When ordered NbW0.5Mo0.5 (Fm-3m) is calculated with PBEsol, the Debye temperature derived from elastic moduli is 362.8 K.
When Hf3NbN4 (Pmmm) is calculated with PBEsol, the Debye temperature derived from elastic moduli is 536.2 K.
When Mg2Zn5STe6 (R3m) is calculated with PBEsol, the Debye temperature derived from elastic moduli is 209.9 K.
We ran PBEsol on K2Mg3GeP4 (C222) and found that its Debye temperature derived from elastic moduli is 270.1 K.
We ran SevenNet-l3i5 (machine-learned potential) on NbRu5 (Cmmm) and found that its Debye temperature derived from elastic moduli is 307.3 K.
When MoPt2Ag (P4/mmm) is calculated with HSE12s, the Debye temperature derived from elastic moduli is 318.0 K.
We ran PBEsol on La3SbAs2 (Immm) and found that its Debye temperature derived from elastic moduli is 258.9 K.
When B3AlAsSb3 (P3m1) is calculated with HSE06, the Debye temperature derived from elastic moduli is 408.8 K.